First-principles data

Ca3LuNP2 (Immm)
functional: r²SCAN
Debye temperature from elastic constants: 431.0 K